- Rb2AuCuTe2, (100) film, about 8 Å thick (on the ordered crystal's own axes): HISS share of 193 nm light that the free film absorbs 14.19 %